| formula | case | functional | remark | result |
|---|---|---|---|---|
| α-cristobalite SiO2(101) surface with 4.9 single silanol groups per nm² | band of the C-C stretch of CH bonded to two C and Ru (mixed with the bend of CH bonded to two C and Ru; the lower in wavenumber of 2 such; 2 modes per cell) at the reacting site before the step O-Ru(EtCp)* + N2H4 → O-Ru(NHNH2)* + EtCpH (earlier: Ru(EtCp)(dmpd) binds at O-H and loses dmpd as Hdmpd; dmpd = 2,4-dimethylpentadienyl), slab model with a cell area of 1.6 nm² | DFT-PBEsol | not checked against measurements; another conformer than in r2SCAN+rVV10; rough, from few k-points | infrared intensity (per cell, summed over both in-plane directions) 3.2 km/mol |
| 2×1-reconstructed (100) face of silicon with each row consisting of identically oriented OH–Si–Si–H dimers | band of the Si-O stretch of OH bonded to Hf and Si (one mode per cell) at the reacting site before the step O-H* + O-HfCl3* → (O)2HfCl2* + HCl (earlier: HfCl4 binds at O-H and loses Cl as HCl), slab model with a cell area of 1.2 nm² | rev-vdW-DF2 | not checked against measurements | infrared intensity (per cell, field normal to the surface) 29 km/mol |